Simulation summary

r2SCAN meta-GGA run on tetragonal LaMg6Ge2 (P4/mmm, no. 123) finished: first-step mass gain due to Al uptake = 18.8 %
r2SCAN meta-GGA run on Y4NiGe8 (Pmm2) finished: first-step mass gain due to Al uptake = 4.1 %
r2SCAN meta-GGA run on hexagonal GaTi3N2 (P63/mmc, no. 194) finished: first-step mass gain due to Al uptake = 44.7 %